Within r²SCAN, dilute-limit Nb incorporation in tetragonal perovskite SrRuO3 (I4/mcm) (remark: it replaces Ru) is found to have a heat of solution at saturation of -0.06 eV and a change of volume of 4.0 Å³ per solute atom.

Within HSE06, the (20-1) surface of Ba2UO2(PO4)2 (C2/m) (top layer Ba, then O, from the bulk band edges) is found to have an electron affinity of 2.15 eV.

Within r²SCAN with HSE06 band edges, the point defect Li_Mg in Mg2SnGeN4 (Pmn21) (chemical potentials set by the host's decomposition products) (remark: further charges may be stable) is found to have a formation energy with Fermi level at valence band top (charge +1) of 2.55 eV, a formation energy with Fermi level at valence band top (charge 0) of 2.18 eV and a formation energy with Fermi level at valence band top (charge -1) of 3.22 eV.

Ni_i diffusion in HfSiO4 (I41/amd) (zircon-type, 2+ charge state, unpaired electrons: 2) was studied in r²SCAN, where its migration barrier (along [0 0 1]) equals 0.81 eV and its upper bound on the migration barrier (in all three dimensions) equals 2.51 eV.

A disordered solid solution of Zr0.75Ta2.25AlC2 (P63/mmc) was studied in r²SCAN, where its mean nearest neighbour distances (Ta–C) equals 2.21 Å and its mean nearest neighbour distances (Zr–C) equals 2.28 Å.

The point defect V_Hg in MgHgSe2 (Cm) (under growth conditions most conducive to the defect, on the 2a site at (0.75, 0, 0.24)) was studied in r²SCAN+rVV10 with HSE06 band edges, where its formation energy with Fermi level at valence band top (charge +4) equals 1.60 eV, its formation energy with Fermi level at valence band top (charge +3) equals 1.18 eV, its formation energy with Fermi level at valence band top (charge +2) equals 1.06 eV, its formation energy with Fermi level at valence band top (charge +1) equals 2.14 eV, its formation energy with Fermi level at valence band top (charge 0) equals 2.03 eV and its formation energy with Fermi level at valence band top (charge -1) equals 2.33 eV.

The (210) surface of Cu3N (Pm-3m) (top layer Cu, then Cu2N and, on the other side, top layer Cu2N, then Cu) was studied in r²SCAN, where its mean surface energy equals 1.14 J/m² and its mean tensile surface stress averaged over directions equals 1.7 N/m.

Within HSE06, the point defect Mg_Lu in M'-type LuTaO4 (remark: further charges may be stable) is found to have a transition level above valence band (+1/0) of 0.12 eV, a transition level below conduction band (+1/0) of 5.63 eV, a transition level above valence band (0/-1) of 0.64 eV and a transition level below conduction band (0/-1) of 5.12 eV.

Within r²SCAN with HSE06 band edges, the point defect F_O in LaSb3O9 (Cmcm) (frac. coords [0, 0.16, 0.62], Wyckoff symbol 8f) (remark: further charges may be stable) is found to have a unpaired electrons (charge +1) of 0.00 and a unpaired electrons (charge 0) of 1.

The neutral point defect V_Se in Ge8Te7Se (R3m) (Se-rich growth conditions) was studied in r²SCAN+rVV10, where its formation energy equals 2.35 eV.

Within HSE06, the (11-1) surface of KAsOF4 (P21/c) (top layer F (out of 3 F), then 2 F (out of 3 F) and O, from the bulk band edges) is found to have an electron affinity of 3.31 eV.

The point defect Eu_Ga in CuPt-ordered GaAlAs2 was studied in HSE06, where its transition level above valence band (0/-1) equals 0.82 eV and its transition level below conduction band (0/-1) equals 0.90 eV.